- TlIF₆ (R-3m), at the lattice parameters of CsIF₆: DFT-LDA electron band mass 1.28 m_e
- CaCu₂S₂ (P-3m1): v2-sregTM electron band mass 0.20 m_e
- Y₂PtZn (P4/mmm): HSE06 hybrid DFT lowest optical-branch frequency at the BZ center (negative for an imaginary mode) 82.04 cm-1
- B19 WIr, +2.4% [001] uniaxial strain: r2SCAN+D3(BJ) (remark: doubtful) mean Fermi speed 5.413 10⁵ m/s
- LiNbO3-type zinc metagermanate (R3c): RPA@r2SCAN E_f -1.8 eV/atom
- CrGaB₂O₆ (R-3), magnetic configuration: parallel: HSE06 hybrid DFT magnetic moment 0.3 Bohr magnetons per atom
- LaZnAl2Ge (I4mm): DFT (PBEsol) volume 20 Å³ per atom
- Pb₂SnS₃ (Amm2), -1.5% [001] uniaxial strain: HSE06 hybrid DFT calculated direct band gap 1.243 eV
- InGa₂AlSb₄ (Ama2): HSE06 hybrid DFT calculated energy gap 0.6 eV
- RaCr₂Bi₂ (I4/mmm): EV93 magnetic moment 0.0 Bohr magnetons per atom
- Mg₄Cd₃Se₅Te₂ (R3m): MS-PBEl (remark: doubtful: it includes the strain energy of another functional's geometry) E_f -0.8 eV/atom
- Li₂CdGeS₃Se (Cm): PBEsol+D3(BJ) calculated direct band gap 1.865 eV
- tetragonal bismuth oxide bromide (P4/nmm), -1.5% biaxial strain parallel to (001): G0W0+BSE optical transition energy (median) 5.643 eV
- RbLiPbF6 (P312), on the lattice of RbLiGeF6: r2SCAN meta-GGA electron band mass 1.04 m_e
- Mo₂STe₃ (P3m1), P3m1 ordering, 22% unlike pairs: PBE0 calculated energy gap 1.4 eV
- antifluorite magnesium silicide: DFT (PBEsol) (remark: doubtful: the gap is so narrow that the bands may be crossed or inverted) calculated energy gap 0.1 eV; vs experimental value: band gap 0.77 eV (cubic)
- MgZrSc₅Sn (Amm2): r2SCAN meta-GGA E_f -0.2 eV/atom
- CClN (I4mm): r2SCAN+D3(BJ) calculated direct band gap 5.972 eV
- Ta6FeAlGa (P-6), +1% uniaxial strain along [0001]: SCAN DOS near EF (about ±0.2 eV) 0.544 states/eV per atom
- InCuAl₂O₄ (P-6m2): DFT (PBEsol) polycrystalline shear modulus in the Voigt-Reuss-Hill approximation 85.26 GPa, E_VRH 218.3 GPa, elastic stiffness c11 302.2 GPa, elastic stiffness c12 85.68 GPa, elastic stiffness c13 62.13 GPa, elastic stiffness c33 492.4 GPa
- Ti₂AlC MAX phase (P6₃/mmc): HSE06 hybrid DFT E_f -0.9 eV/atom
- Ba₂ZrS₂Te₂ (I4/mmm): DFT-LDA (remark: doubtful: it includes the strain energy of another functional's geometry) E_f -1.8 eV/atom
- krypton (P6₃/mmc): optB86b-vdW volume 45 Å³ per atom
- CdIn₂GeSb₄ (I-42m): DFT (PBEsol) volume 32 Å³ per atom